{"formula": "m-HfO2", "case": "Zr–Lu defect pair (Zr_Hf–Lu_Hf), charge +1, spin 1, about C1 symmetry, nucleus: Hf with 7 O at 2.04 to 2.20 Å, 2.11 Å from the atom with the most spin", "xc": "r2SCAN on HSE06 geometries", "net spin within the atom's Voronoi cell [electrons]": -0.017}
{"formula": "α-cristobalite SiO2(101) with 4.9 single silanols per nm²", "case": "band of the Hf-O stretch of OH bonded to two Hf (mixed with the skeletal bend at Hf bonded to three Cl and two O; one mode per cell) at the reacting site after the step Hf-O-H* + HfCl4 → Hf-O-HfCl3* + HCl (earlier: HfCl4 binds at O-H and loses Cl as HCl, then H2O replaces the grafted group's Cl with OH, releasing HCl (three times)), 1.6 nm² cell", "xc": "r2SCAN+rVV10", "remark": "the product may have lower forms", "avg. bond length (stretching bonds) [angstrom]": 2.088, "axial component of the bond's Cartesian interatomic force constant [eV/Å²]": 9.7, "fraction of the band's vibrational character from the assigned motion [%]": 34}
{"formula": "HCOO on the (0001) surface of ruthenium precovered with 9.8 oxygen atoms per nm²", "case": "slab cell with a surface area of 1.02 nm²", "xc": "rev-vdW-DF2", "remark": "this method missed its lab check on clean surfaces", "ΔE_f (vs. H2O(g), CH4(g), H2(g)) [eV]": 0.90, "adsorption energy difference from the bare surface (positive if weaker) [eV]": 0.23}
{"formula": "GaN", "case": "vacancy–Mn defect pair (V_N–Mn_Ga), charge +3, spin 2, about Cs symmetry, nucleus: Ga with 4 N at 1.92 to 1.99 Å, 3.13 Å from the atom with the most spin, mean of 2 alike", "xc": "HSE", "remark": "the isotropic part lacks core polarization", "⁶⁹Ga A-tensor eigenvalue of least magnitude [MHz]": 8.48, "⁶⁹Ga A-tensor eigenvalue of intermediate magnitude [MHz]": 8.95, "gallium-69 hyperfine parameter along the principal axis of strongest coupling [MHz]": 10.7}
{"formula": "AlN", "case": "S–Hf defect pair (S_N–Hf_Al), charge +1, spin 1/2, about Cs symmetry, nucleus: Hf with 4 N at 2.03 to 2.40 Å and 1 S at 2.41 Å, part of the defect and with the most spin", "xc": "r2SCAN on HSE06 geometries", "remark": "hardly checked against measurements for such a metal; the orbital term is left out, and may be large; the isotropic part lacks core polarization", "isotropic hyperfine coupling constant of ¹⁷⁷Hf [MHz]": -38.1, "¹⁷⁷Hf anisotropic hyperfine parameter b (A∥ = a + 2b) [MHz]": -9.87}
{"formula": "amorphous 3:2:1 indium-gallium-zinc oxide", "case": "O atom (bonded to 1 In, 2 Ga and 1 Zn; 3.29 Å from the defect) at interstitial H (charge +1; as a hydroxyl; nearest metals In at 2.4 Å, In at 2.6 Å, Ga at 3.0 Å, In at 3.1 Å and In at 3.3 Å)", "xc": "r²SCAN", "remark": "not checked against measurements; a learned potential made the glass; without the cell's charged background, about 0.2 eV higher per unit of positive charge; with the core hole its sign may differ", "ΔE_B(O 1s, initial state) with respect to the pristine-film O average [eV]": 0.23, "change in the atom's initial-state O 1s binding energy on introducing the defect [eV]": -0.09}
{"formula": "N2O(a) → N2(a) + O(a) on the Ir(111) surface with a preadsorbed chlorine density of 7.8 atoms/nm²", "case": "slab cell with a surface area of 1.03 nm²", "xc": "RPBE//rev-vdW-DF2", "remark": "the layer rearranges into a higher form than its reference, and a lower one may exist; the search may have missed a lower arrangement of the layer", "forward barrier E_a,fwd, referenced to the adsorbed reactant [eV]": 1.41, "reverse activation energy relative to the separately adsorbed products [eV]": 1.87, "transition-state energy referenced to the vapor-phase reactant [eV]": 1.48}
{"formula": "SiHCl3* → SiHCl2* + Cl* on Co-precovered, Si-terminated CoSi2(111) (5.4 Co/nm²)", "case": "slab cell with a surface area of 1.12 nm²", "xc": "harmonic transition-state theory on rev-vdW-DF2", "remark": "this method missed its lab check on clean surfaces' barriers; it may split as it lands; the program warned about an electronic state; DFT didn't follow the whole path", "log₁₀ of the forward rate constant k_f (s⁻¹) at 200 °C": 9.9, "log₁₀ of the forward rate constant k_f (s⁻¹) at 300 °C": 10.4, "log₁₀ of the forward rate constant k_f (s⁻¹) at 400 °C": 10.7}
{"formula": "tin diffusion in bulk body-centered cubic molybdenum", "xc": "r²SCAN", "remark": "this method missed its lab check", "activation energy for diffusion (including any defect formation energy) [eV]": 4.16}
{"formula": "hydroxylated α-Al2O3(0001) surface with 15.3 bridging OH groups per nm²", "case": "C atom (in C7H9Ru; bonded to H, 2 C and Ru; one of 4 alike) of the adsorbed product of the step O-H* + Ru(EtCp)2 → O-Ru(EtCp)* + EtCpH, coverage 0.73 × 10¹⁴ cm⁻²", "xc": "PBEsol ΔSCF on r2SCAN+rVV10 geometries", "remark": "not checked against measurements; the product may have lower forms", "core-level C 1s binding-energy shift (relative to C bonded to H, 2 C and Ru in gaseous Ru(EtCp)2, the lower in binding energy of 2 such) [eV]": -1.39}
{"formula": "amorphous 1:3:2 indium-gallium-zinc oxide", "case": "Ga atom (bonded to 4 O; 2.84 Å from the defect) at an O vacancy holding one H (charge +1; as H on metal; the missing O was bonded to 2 Ga and 1 Zn; nearest metals Ga at 1.8 Å, Zn at 2.0 Å, Ga at 2.8 Å, Zn at 3.3 Å and Ga at 3.5 Å)", "xc": "LAK on r2SCAN geometries", "remark": "such values missed their lab check; a learned potential made the glass; includes a lasting rearrangement of the glass", "⁷¹Ga QCC (C_Q) [MHz]": 22.6}
{"formula": "reaction Rh(acac)(cod)* → Rh(acac)* + cod* on Rh(111) precovered with 7.6 O per nm²", "case": "1.57 nm² cell, acac: acetylacetonate, cod: 1,5-cyclooctadiene", "xc": "RPBE//rev-vdW-DF2", "remark": "the layer has a lower arrangement that the search missed; the layer rearranges into a higher form than its reference, and a lower one may exist; the search may have missed a lower arrangement of the layer; only an estimate, as no saddle converged", "transition-state energy referenced to the vapor-phase reactant [eV]": 2.24}
{"formula": "hexagonal ZnO (P63mc) with V substituting for 2.78% of the Zn atoms (1.2×10²¹ cm⁻³)", "case": "regularly spaced neutral dopants, constrained to the pristine r2SCAN cell, no SO coupling", "xc": "r²SCAN", "remark": "not checked against measurements", "vanadium character of the conduction band edge [%]": 0.9, "energy of the minority-spin conduction band edge relative to the majority-spin edge [eV]": 0.016}
{"formula": "TiO2", "sg": "I41/amd, #141", "case": "anatase, shear system (001)[010], all other stress components zero", "xc": "RPBE", "remark": "the same calculation in r2SCAN missed its lab check; in r2SCAN an instability sets in before the peak", "theoretical shear strength at the first true-stress peak [GPa]": 5.02}
{"formula": "the reaction HF* → F* + H* on Pt(111)", "xc": "optB88-vdW//rev-vdW-DF2", "remark": "the same calculation in rev-vdW-DF2 missed its lab check", "forward barrier E_a,fwd, referenced to the adsorbed reactant [eV]": 0.77, "transition-state energy referenced to the vapor-phase reactant [eV]": 0.58}
{"formula": "OSG (SiCOH) with one methyl group per Si atom (modeled as Si22C22O33H66)", "case": "reaction Si-CH3 + HBr → Si-Br + CH4 of one molecule with one Si-CH3 bond, typical-bond average, N = 3", "xc": "r2SCAN+rVV10", "remark": "this method missed its lab check on reaction energies; the glass is a bond-switching model", "ΔE_rxn (vs. free molecule + empty glass, by-product removed to the gas phase, negative = favourable) [eV]": -1.02}